Sr2CuIn3 (Cm) by G0W0@r²SCAN -> lifetime of electrons at 2 eV by G0W0 6.2 fs, inelastic mean free path of electrons at 2 eV by G0W0 2.9 nm, inelastic mean free path of electrons at 5 eV by G0W0 0.8 nm, lifetime of holes at 2 eV by G0W0 5.1 fs, inelastic mean free path of holes at 2 eV by G0W0 2.0 nm
Sr2InAl3 (Cm) by G0W0@r²SCAN -> lifetime of electrons at 2 eV by G0W0 7.8 fs, inelastic mean free path of electrons at 2 eV by G0W0 3.4 nm, inelastic mean free path of electrons at 5 eV by G0W0 0.9 nm, lifetime of holes at 2 eV by G0W0 7.4 fs, inelastic mean free path of holes at 2 eV by G0W0 3.5 nm
Sc3C2 (R-3m) by G0W0@r²SCAN -> lifetime of electrons at 2 eV by G0W0 4.1 fs, inelastic mean free path of electrons at 2 eV by G0W0 1.5 nm, inelastic mean free path of electrons at 5 eV by G0W0 0.3 nm, lifetime of holes at 2 eV by G0W0 3.6 fs, inelastic mean free path of holes at 2 eV by G0W0 0.8 nm
Sc5AsS4 (Immm) by G0W0@r²SCAN -> lifetime of electrons at 2 eV by G0W0 2.4 fs, inelastic mean free path of electrons at 2 eV by G0W0 0.5 nm, inelastic mean free path of electrons at 5 eV by G0W0 0.4 nm, lifetime of holes at 2 eV by G0W0 7.6 fs, inelastic mean free path of holes at 2 eV by G0W0 3.04 nm
HfTa3C2 (P3m1) by G0W0@r²SCAN -> lifetime of electrons at 2 eV by G0W0 9.9 fs, inelastic mean free path of electrons at 2 eV by G0W0 5.4 nm, inelastic mean free path of electrons at 5 eV by G0W0 0.83 nm, lifetime of holes at 2 eV by G0W0 4.1 fs, inelastic mean free path of holes at 2 eV by G0W0 1.0 nm
Sc2ZnS (Cmcm) by G0W0@r²SCAN -> lifetime of electrons at 2 eV by G0W0 2.95 fs, inelastic mean free path of electrons at 2 eV by G0W0 0.7 nm, inelastic mean free path of electrons at 5 eV by G0W0 0.3 nm, lifetime of holes at 2 eV by G0W0 2.0 fs, inelastic mean free path of holes at 2 eV by G0W0 1.0 nm
Pt5Ge (C2/m), start: r²SCAN by G0W0@r²SCAN -> lifetime of electrons at 2 eV by G0W0 7.2 fs, inelastic mean free path of electrons at 2 eV by G0W0 5.2 nm, lifetime of holes at 2 eV by G0W0 4.0 fs, inelastic mean free path of holes at 2 eV by G0W0 0.9 nm, inelastic mean free path of electrons at 5 eV by G0W0 2.1 nm
BaCu2As2 (I4/mmm) by G0W0@r²SCAN -> lifetime of electrons at 2 eV by G0W0 7.0 fs, inelastic mean free path of electrons at 2 eV by G0W0 4.6 nm, inelastic mean free path of electrons at 5 eV by G0W0 1.83 nm, lifetime of holes at 2 eV by G0W0 4.2 fs, inelastic mean free path of holes at 2 eV by G0W0 1.4 nm